DFT results

We ran vdW-DF2 on the hexagonal MgCuP(112̄0) surface (P6₃mc) (3.9 Å film) (remark: doubtful: it includes the strain energy of another functional's geometry) and found that its E_surf is 0.70 J m-2.
When the (110) surface of VWGe4 (C2/m) (12.2 Å film) is calculated with DFT-LDA (remark: doubtful: it includes the strain energy of another functional's geometry), the E_surf is 1.94 J m-2.
When the cubic TiTaNbIr(110) surface (F4̄3m) (13.4 Å film) is calculated with HSE06 hybrid DFT (remark: doubtful: it includes the strain energy of another functional's geometry), the E_surf is 2.54 J m-2.
We ran r2SCAN+D3(BJ) on the (010) surface of Ca6O5F (C2/m) (15.2 Å film) and found that its E_surf is 1.43 J m-2.
When the hexagonal PdAu₃Cu₂In₃(101̄0) surface (P6̄2m) (19.8 Å film) is calculated with BLYP (remark: doubtful: it includes the strain energy of another functional's geometry), the E_surf is 0.40 J m-2.
We ran GGA-PBEsol on the orthorhombic YCoAl₂(001) surface (Cmcm) (14.0 Å film) and found that its E_surf is 1.76 J m-2.
When the hexagonal Ag₃Al(112̄0) surface (P6̄m2) (4.3 Å film) is calculated with r2SCAN meta-GGA, the E_surf is 1.16 J m-2.
We ran SevenNet-l3i5 (machine-learned potential) on the (110) surface of MgSc3Ni2 (P4/mmm) (8.9 Å film) and found that its E_surf is 0.79 J m-2.
We ran r2SCAN+rVV10 on the (100) surface of ZrS2 (P21/m) (4.8 Å film) and found that its E_surf is 0.34 J m-2.
We ran HSE06 hybrid DFT on the tetragonal Sc₂PdAu(110) surface (P4/mmm) (4.7 Å film) (remark: doubtful: it includes the strain energy of another functional's geometry) and found that its E_surf is 1.18 J m-2.
We ran r2SCAN meta-GGA on the (10-10) surface of Ti6CoSe2 (P-62m) (11.9 Å film) and found that its E_surf is 1.31 J m-2.
When the rhombohedral PdNi₆(112̄0) surface (R3̄m) (5.0 Å film) is calculated with DFT-LDA (remark: doubtful: it includes the strain energy of another functional's geometry), the E_surf is 2.91 J m-2.
We ran r2SCAN meta-GGA on the tetragonal Zr₄In₂N(110) surface (I4₁/amd) (7.8 Å film) and found that its E_surf is 1.87 J m-2.
We ran r2SCAN meta-GGA on the hexagonal GdAgSi(101̄0) surface (P6̄2m) (18.1 Å film) and found that its E_surf is 1.49 J m-2.
When the orthorhombic Cu₂SnTe₃(010) surface (Imm2) (6.4 Å film) is calculated with GGA-PBEsol, the E_surf is 0.36 J m-2.
We ran GGA-PBEsol on the trigonal Nd₂O₂S(101̄1) surface (P3̄m1) (6.0 Å film) and found that its E_surf is 1.30 J m-2.
When the trigonal BaRhO₆I(112̄0) surface (P312) (10.5 Å film) is calculated with SevenNet-l3i5 (machine-learned potential), the E_surf is 0.53 J m-2.
We ran optPBE-vdW on the tetragonal Zr₄CoPd(110) surface (P4/mcc) (9.1 Å film) (remark: doubtful: it includes the strain energy of another functional's geometry) and found that its E_surf is 1.63 J m-2.
We ran GGA-PBEsol on the trigonal La₂Pd₆B(0001) surface (P3̄m1) (21.2 Å film) and found that its E_surf is 1.00 J m-2.
We ran HISS on the δ′-Ti₂N(101) surface (I4₁/amd) (11.2 Å film) (remark: doubtful: it includes the strain energy of another functional's geometry) and found that its E_surf is 2.76 J m-2.
We ran r2SCAN meta-GGA on the monoclinic SrTcO₃(110) surface (C2/m) (10.4 Å film) and found that its E_surf is 0.88 J m-2.
When the orthorhombic Y₃InS(100) surface (Cmcm) (5.8 Å film) is calculated with PET-OMat-S (machine-learned potential), the E_surf is 1.01 J m-2.
We ran r2SCAN meta-GGA on the monoclinic Au₃In₂Sn(010) surface (P2₁/m) (3.8 Å film) (remark: doubtful: it includes the strain energy of another functional's geometry) and found that its E_surf is 0.53 J m-2.
When the trigonal GaBNP(112̄0) surface (P3m1) (6.4 Å film) is calculated with r2SCAN meta-GGA, the E_surf is 1.09 J m-2.